formula & system & functional & remark & Fermi-referenced Cu 2p3/2 XPS binding energy calibrated to a single measured peak [eV] & ΔE$_B$(Cu 2p3/2) relative to the substrate line [eV] \\
\hline
adsorbate-free Cu(111) & surface Cu atom (bonded to 9 Cu, and to Cl of the adsorbate; level with the adsorbate-free surface's top heavy atom; one of 3 alike) beside the adsorbed product of the step SiH2Cl2 → SiH2Cl* + Cl*, coverage 1.14 per nm² & PBEsol ΔSCF on r²SCAN+rVV10 geometries & its lab check passed, but had no case like this; the product may have lower forms & 932.59 & -0.22 \\